Computed values

baddeleyite-type HfO2, Lu replacing Hf, charge 0, spin 1/2, about C1 symmetry, nucleus: Hf with 7 O at 2.04 to 2.22 Å, 2.21 Å from the atom with the most spin
functional: PBEsol on HSE06 geometries
remark: a lower, rearranged state exists
net spin within the atom's Voronoi cell: -0.008 electrons

4H-SiC, pair made of Ga replacing Si and Sc replacing Si, 4H polytype, charge -1, spin 1/2, on the hexagonal site of Si and the quasi-cubic site of Si, about Cs symmetry, nucleus: Si with 4 C at 1.83 to 1.88 Å, 1.83 Å from the atom with the most spin, mean of 2 alike
functional: HSE06
net spin within the atom's Voronoi cell: 0.003 electrons
PAW-sphere s spin population of the atom: -0.003 electrons
net p-electron spin within the atom's projector augmented-wave sphere: -0.007 electrons
Nd↑ − Nd↓ in the atom's PAW sphere: 0.010 electrons